Calculated properties

Q: What does DFT-r2SCAN give for CaLa4Mg5 [P4/mmm]?
A: The heat of formation is -0.12 eV per atom.